First-principles data

HSE06 predicts that Au on Ga's site in zinc-blende GaP in F-43m (charge +1, spin 3/2, about Td symmetry, nucleus: P with 3 Ga at 2.36 to 2.37 Å and 1 Au at 2.42 Å, 2.42 Å from the atom with the most spin, mean of 4 alike) (remark: the ground state is unsure; the isotropic part lacks core polarization) has an isotropic hfcc a(³¹P) of 44.6 MHz and an anisotropic part of the ³¹P hyperfine tensor, (A∥ − a_iso)/2 of 33.6 MHz.